r²SCAN gives the (10-11) surface plane of Tc3MoSc2 (P6_3/mmc) a surface energy of 2.42 J/m2.
r2SCAN+rVV10 gives SbTe2 (P-3m1) a net magnetic moment of 0.00 μB/atom.
r²SCAN predicts that Be2MgSe3 (Cc) has a density of 3.88 g/cm³, an energy above competing phases of 51 meV/atom and a cohesive energy of 3.88 eV/atom.
r2SCAN+rVV10 gives Mo4Te5Se3 (R3m) a volume of 23.9 Å³/atom.
r²SCAN predicts that Al5Cu3Y2 (P4mm) has a bulk modulus of 98 GPa.
r²SCAN gives Pd2I3Br (P-4) a formation energy of -0.30 eV/atom.
r2SCAN, of the electrons alone, at long wavelengths predicts that Al3Ga2Cu5O10 (R-3m) has a birefringence of 0.336 and a refractive index of 2.310.
r²SCAN predicts that YF3 (P-3c1) has a bulk modulus of 137 GPa.
r²SCAN predicts that the (01-11) surface of Cu2AuVSe4 (P-3m1) has a surface energy of 0.34 J/m2.
r²SCAN gives TaMnPbO5 (Pbam) a volume of 13.3 Å³/atom.
r²SCAN predicts that MnP-type PdGe (Pnma) has a formation energy of -0.42 eV/atom.
r2SCAN, for one domain at 0 K predicts that GaBiO3 (R3c) has a size of the longitudinal piezoelectric coefficient d along c of 16.6 pC/N.
r²SCAN predicts that C15 Ni2Pr has a bulk modulus of 116 GPa.
Boltzmann equation in r2SCAN gives CsTe2O6 (R-3m) (temperature: 300) a mean lattice thermal conductivity in r2SCAN at 300 K of 2.56 W/(m K), a lattice thermal conductivity in its worst direction at 300 K by the Boltzmann equation in r2SCAN of 2.52 W/(m K), a ratio of the best direction's lattice thermal conductivity to the worst's at 300 K by the Boltzmann equation in r2SCAN of 1.03, a mean width of the phonons, as a share of their frequency, in r2SCAN at 300 K of 2.6 % and a share of the lattice thermal conductivity that is tunnelling between modes at 300 K by the Boltzmann equation in r2SCAN of 15.05 %.
r²SCAN gives Ni3Be2Si2 (R3m) a resistivity at 300 K of a square wire 8 nm wide in r2SCAN of 18.6 μΩ cm.
r2SCAN+D4 gives Ga2TeSe (P6_3mc) a density of 5.22 g/cm³ and an energy above competing phases of 33 meV/atom.
r²SCAN gives the (013) surface plane of Li3BO (Immm) a surface energy of 0.39 J/m2.
r2SCAN+rVV10 predicts that TiOsP (P-62m) has a density of 10.84 g/cm³, an energy above competing phases of 18 meV/atom, a cohesive energy of 6.61 eV/atom and a states at Fermi level of 0.80 per eV per atom.
r2SCAN+rVV10 gives pseudobrookite Ti2MgO5 a bulk modulus of 181 GPa. In experiments on it, the bulk modulus is 165 GPa (karrooite, pseudobrookite type, ordered cations, isothermal, K' fixed at 4, high-pressure X-ray diffraction).
r²SCAN predicts that TiUPa (P6_3/mmc) has a volume of 20.1 Å³/atom.
r2SCAN, from the Fermi surface gives HfAlB4 (P6/mmm) a mean plasma frequency of 5.78 eV.
Boltzmann equation in PET-MAD, on a structure that the potential relaxed and DFT didn't gives Al2SrBa2O6 (R-3m) (temperature: 600) a mean width of the phonons, as a share of their frequency, at 600 K by the Boltzmann equation in a learned potential of 10.60 %.
r²SCAN predicts that Pb2GeO6 (P321) has a formation energy of -1.25 eV/atom.
r²SCAN gives Laves phase Cu3Mg2Si a bulk modulus of 110 GPa.
r2SCAN+U predicts that KNa2CaFe2P3O12 (C2/c) has a formation energy of -2.50 eV/atom.
r²SCAN predicts that NaPd3Ge2 (P6/mmm) has a bulk modulus of 104 GPa.
HSE gives Mo2Ge3Te (Cm) a computed band gap of 0.00 eV.
the Boltzmann equation for a metal (r2SCAN, scaled by Ziman's formula, with PBEsol's spin-orbit correction) gives Sc3TlKTe6 (C2) (spin-orbit: if heavy) a phonon-limited resistivity at 77 K by Ziman's formula in r2SCAN, with any correction for spin-orbit coupling of 14.35 μΩ cm.
r2SCAN+rVV10 predicts that RuThC2 (Amm2) has a volume of 14.4 Å³/atom.
r²SCAN predicts that LiNa2K7Te (P-6m2) has a bulk modulus of 5 GPa.
Meep, on r2SCAN with the gap of HSE06 gives Ti2BiAgO6 (R3) an efficiency of a flat lens's zone at 633 nm of 55 %.
r²SCAN predicts that Chevrel-phase Mo3MgSe4 (P-1) has a formation energy of -0.79 eV/atom.